Calculated properties

crystal  symmetry  system  method  remark  result
ZrAu2Ga  No. 225  (110) face, 7.0-Å-thick slab  GAM  doubtful  density of states within about 0.2 eV of the Fermi energy 0.693 states/eV per atom
Hf6MnAs2  No. 189  -  PBEsol  -  density of states within about 0.4 eV of the Fermi energy 0.804 states/eV per atom; spin polarization P close to the Fermi level -0.69 %; maximum local spin moment 0.703 μ_B
V4InC2Sb  P-6m2  W substituting for V (site 2 of 2), 1 in 16  r2SCAN+SOC  doubtful: it includes the strain energy of another functional's geometry  substitution energy 1.08 eV
Pb4SnS4Se  Cm  (010) surface, 6.3 Å film  LDA  -  electron affinity (EA) 4.04 eV
strontium uranate (SrUO4)  No. 166  (11-20) face, 3.9-Å-thick slab  HISS  -  calculated minimum direct band gap 4.738 eV
Mg3La4  No. 65  neutral missing Mg atom (site 1 of 2), 28-site supercell, μ_Mg at the Mg-rich limit  r2SCAN  -  E_form 0.93 eV
SnGeO4  I41md  (100) surface, 9.8 Å film  TM  -  electron affinity (EA) 5.99 eV
Mg2ZrTi  -  (110) film, thickness of about 8 Å, with substitution of the outermost Mg by Ag  PBEsol+DMFT  -  largest local d moment surviving at long times in the paramagnet 0.631 μ_B; largest instantaneous d-shell moment m_inst 1.788 μ_B; ratio of the quasiparticle effective mass to the band mass 1.266
MgYZn4  No. 191  -  PBEsol  -  density of states within about 0.4 eV of the Fermi energy 0.435 states/eV per atom
LiCuAl2Se4  No. 121  -  SCAN+rVV10  doubtful  harmonic mean of the directional hole effective masses 0.745 m_e
Sc6RuGa2  No. 189  -  PET-OMat-S (machine-learned potential)  -  second-order elastic constant C44 44.05 GPa; Poisson's ratio (Voigt–Reuss–Hill average) 0.307; longitudinal sound velocity vl (polycrystalline) 4.932 km/s; transverse wave speed cT in a polycrystalline solid 2.603 km/s; Debye temperature from elastic constants 314.5 K
Sr4Mg3Ag  No. 123  -  vdW-DF3-opt2  -  calculated bandgap energy 0.00 eV